Compound, Case, Theory, Remark, Result
MoCp(CO)(NO) adsorbed on Mo(111), -, r²SCAN+rVV10//rev-vdW-DF2, the same calculation in rev-vdW-DF2 missed its lab check, "formation energy referenced to solid Mo and gas-phase CH4, H2O, NH3 and H2 6.11 eV"
an O vacancy in amorphous InGaZnO4 (cooled at 270 K/ps), "mean over sites, Fermi level at the conduction band minimum, against ½O2", HSE06, "a learned potential made the glass; not checked against measurements; some of its traps are shallow in r2SCAN, and may ionise in a larger cell", "defect formation energy, q = 0 3.47 eV"
RuCl2(CO) adsorbed on I-precovered Ru(0001) with 4.9 I atoms per nm², in-plane cell area 1.02 nm², optB88-vdW//rev-vdW-DF2, the same calculation in rev-vdW-DF2 missed its lab check on clean surfaces, "formation energy referenced to solid Ru and gas-phase CH4, H2O, HCl and H2 -0.12 eV"
SiHF adsorbed on Rh(211), -, r²SCAN+rVV10//rev-vdW-DF2, "the same calculation in rev-vdW-DF2 missed its lab check; some starts fell apart, so it may be short-lived; the slab's lower magnetic state isn't used", "E_form (ref. HF(g), SiH4(g), H2(g)) -3.70 eV"
CCHCHCHCO adsorbed on the Co (0001) facet, -, r²SCAN+rVV10//rev-vdW-DF2, the same calculation in rev-vdW-DF2 missed its lab check; its magnetic state may differ from rev-vdW-DF2's, "E_form (ref. CH4(g), H2O(g), H2(g)) 6.68 eV"
SiHOC(CF3)(CHC(CF3)(O)) adsorbed on the Ir(211) surface, -, rev-vdW-DF2, this method missed its lab check, "E_form relative to H2O, CH4, SiH4, HF and H2 gases 5.33 eV"